First-principles data

PBEsol predicts that wurtzite GaN with Nd on 33.3% of the cation sites (stress-free, one quasi-random Ga32Nd16N48 cell, single domain) (remark: not checked against measurements) has an elastic constant C11 of 192 GPa, an elastic constant C12 of 106 GPa, an elastic constant C13 of 107 GPa, an elastic constant C33 of 210 GPa and an elastic constant C44 of 45 GPa.